DFT results

## GaSF (space group P3m1, No. 156), two-dimensional (2D) nanosheet, 1 monolayer
r2SCAN+D3(BJ) results
mean nearest-neighbour (NN) spacing: 1.916 Å
geometric thickness (center to center of the outermost atoms): 2.703 Å
lattice parameter a: 3.620 Å

## NbCu2, film with its surfaces parallel to the (110) planes, approximately 10 Å thick, {100} in cubic notation, with ruthenium replacing the outermost copper
PBEsol results
E_vac − EF: 4.83 eV

## Cs2ZrCl4Br2 (space group C2/m, No. 12), (001) slab, thickness t = 12.2 Å
HSEsol results
remark: doubtful: it includes the strain energy of another functional's geometry
surface formation energy: 0.03 J/m^2

## Cd3SnPb2As3Sb3 (space group Cm)
HSE06 results
density of electronic states g(E) within roughly 0.4 eV on either side of the Fermi level: 0.076 states/eV per atom
energy relative to the composition-weighted average of CdSnAsSb and CdPbAsSb in their R3m forms: -0.678 meV/atom

## B2NP (space group R3m, No. 160)
OFR2 results
remark: doubtful: it includes the strain energy of another functional's geometry
formation enthalpy: -0.41 eV/atom

## WSi, film with its surfaces parallel to the (101) planes, approximately 11 Å thick, with C on the outermost Si sites
PBEsol results
density of electronic states g(E) within roughly 0.2 eV on either side of the Fermi level: 0.407 states/eV per atom

## Zr2Nb (space group P4/nmm, No. 129), (001) slab, thickness t = 11.3 Å
r²SCAN results
surface formation energy: 1.51 J/m^2

## Ta4MoCr (space group P4/mmm, No. 123)
PET-OMat-S (machine-learned potential) results
bulk modulus: 206 GPa